When the (11-20) surface of UBi2O6 (space group P-3m1) (7.8 Å film) is calculated with r2SCAN meta-GGA, the ionization potential (IP) is 5.57 eV.
When the (110) surface of Sc3RhAu2 (space group #123) (film 9.3 angstroms in thickness) is calculated with HSE12s+SOC (remark: doubtful), the average DOS within approximately ±0.2 eV of the Fermi level is 0.521 states/eV per atom.
We ran HSE06 hybrid DFT on the (11-20) surface of Ba2SrSb2 (space group #164) (film 8.6 angstroms in thickness) (remark: doubtful: it includes the strain energy of another functional's geometry) and found that its specific surface energy is 0.43 J/m2.
We ran GGA-PBEsol on YZr2N3 (space group #164) and found that its mean atomic volume is 12.5 Å³/atom.
We ran PET-OMat-S (machine-learned potential) on a neutral P vacancy (site 3 of 5) in Ga6NP5 (space group P3m1) (48-atom cell, from the pure elements) and found that its defect formation enthalpy ΔH_f is 2.67 eV.
We ran DFT-LDA on the (10-10) surface of CaCdPb (space group #189) (film 6.7 angstroms in thickness) (remark: doubtful) and found that its average DOS within approximately ±0.2 eV of the Fermi level is 0.645 states/eV per atom.
We ran HSE06+D3(BJ) on P on the Se site (site 3 of 5) in TiSn4S5Se5 (space group #156) (1 in every 15 substituted) and found that its ΔE_sub is 2.16 eV.
We ran HSE06 hybrid DFT on Zn on the Mg site in Sr2MgIr4Ge3 (space group #115) (1 in every 4 substituted) and found that its ΔE_sub is 0.14 eV.